formula  symmetry  system  theory  volume [Å³ per atom]
Ba3Sn2  No. 96  [001] axis strained uniaxially by -1.5%  DFT-LDA  36.5